DFT results

aminated monoclinic HfO2(001), with 3.8 bridging NH2 and 3.8 bridging OH per nm², surface O atom (bonded to 2 Hf, and to Hf of the adsorbate; accepting an H bond from O; 0.4 Å below the adsorbate-free surface's top heavy atom) beside intact adsorbed HfCl4, coverage 0.95 per nm²; r2SCAN ΔSCF on r2SCAN+rVV10 geometries (remark: its lab check passed, but had no case like this; the surface is metastable, as it has a lower form); EB(O 1s) (adsorbate-free surface E_vac = 0, calibrated to one experimental line): 535.04 eV; ΔEB(O 1s) relative to the substrate line: 0.33 eV; O 1s BE shift from the substrate line (initial-state part only): 0.25 eV; O 1s XPS shift due to final-state effects, measured from the substrate's own peak: 0.08 eV